## Br4Cl2K2Nb(1 1 0) surface (space group C2/m), 11.7 Å film
SCAN+rVV10 results
density of states within about 0.2 eV of the Fermi level: 1.187 states/eV per atom